DFT results

According to r²SCAN+rVV10//rev-vdW-DF2, atomic H coadsorbed with a pre-existing CH₃ adlayer (7.8 nm⁻²) on Si-terminated NbSi₂(101̄2) (1.53 nm² surface supercell) (remark: the same calculation in rev-vdW-DF2 missed its lab check on clean surfaces; the surface itself rearranges; may include a further rebuilding of the surface) has a formation energy referenced to gas-phase H₂ of -0.60 eV and a weakening of adsorption relative to the clean surface (positive if weaker) of -0.06 eV.

According to optB88-vdW//rev-vdW-DF2, Ni(Me-amd) adsorbed on Ni/Si-terminated NiSi(010) (axes b < a < c) (Me-amd: N,N'-dimethylacetamidinate) (remark: the same calculation in rev-vdW-DF2 missed its lab check) has a formation energy ΔEf with respect to solid nickel and gaseous CH₄, NH₃ and H₂ of 1.95 eV.